First-principles data

Co2GaHf2InIr2 (P-4m2) (ordered, space group P-4m2, 67% unlike pairs) was studied in DFT-r2SCAN, where its average DOS within approximately ±0.4 eV of the Fermi level equals 0.520 states/eV per atom.
Within DFT-HSE06, As3P2SbSc3Y3 (Cm) is found to have an average DOS within approximately ±0.4 eV of the Fermi level of 0.086 states/eV per atom.
Within r2SCAN+rVV10+SOC, BiPt3Sb2 (Cmcm) is found to have an average DOS within approximately ±0.4 eV of the Fermi level of 0.451 states/eV per atom.
Within DFT-r2SCAN, Ag3Ga2InSe6 (C2/m) (uniaxially strained by +4.5% along [100], zero transverse strain) is found to have an average DOS within approximately ±0.4 eV of the Fermi level of 0.243 states/eV per atom, an E_strain of 11.46 meV atom⁻¹ and an applied uniaxial stress (σ > 0 for tension) of 3.357 GPa.
Experimentally, unstrained MnPd (CuAuI type, P4/mmm) has an ordered moment of 4.4 μB (for Mn, 298 K, neutron diffraction). MnPd (P4/mmm) (+1.5% strain applied along the [001] axis) was studied in DFT (LDA), where its average DOS within approximately ±0.4 eV of the Fermi level equals 0.605 states/eV per atom and its max. atomic spin moment m_s equals 3.669 μ_B.
In2Ir (Fddd) (biaxially strained by +3% in the (001) plane) was studied in optB88-vdW, where its average DOS within approximately ±0.4 eV of the Fermi level equals 0.592 states/eV per atom, its E_strain equals 20.19 meV atom⁻¹ and its mean in-plane normal stress in the tension-positive convention equals 4.808 GPa.
Within rev-vdW-DF2, S3Se5TaW3 (P3m1) is found to have an average DOS within approximately ±0.4 eV of the Fermi level of 0.224 states/eV per atom.
Re2Se5Ta2Te3 (P3m1) was studied in DFT (LDA), where its average DOS within approximately ±0.4 eV of the Fermi level equals 0.752 states/eV per atom and its max. atomic spin moment m_s equals 0.001 μ_B.